DFT results

When a surface Hf atom (bonded to 4 O and 2 F; 3.4 Å below the surface's top heavy atom) of amorphous HfO2 with 6.7 F per nm² is calculated with r2SCAN+rVV10 (remark: one small patch, and a learned potential made the glass; the surface is metastable, as it has a lower form), the d_min(Hf–O) is 1.97 angstrom, the length of the longest hafnium–oxygen bond is 2.12 angstrom, the d_min(Hf–F) is 2.09 angstrom and the length of the longest hafnium–fluorine bond is 2.14 angstrom.